Simulation summary

Task: estimate the MS1 result for CmS₂ (No. 11) (-0.8% [001] uniaxial strain).
Answer: highest spin magnetic moment among all atomic sites 6.749 μ_B

Task: estimate the PBEsol result for Ba₃NbFe₂S₉ (No. 164) (P = 2 GPa).
Answer: electronic density of states near the Fermi level (within about 0.4 eV) 0.552 states/eV per atom, DOS spin polarization near EF -31.76 % and highest spin magnetic moment among all atomic sites 2.547 μ_B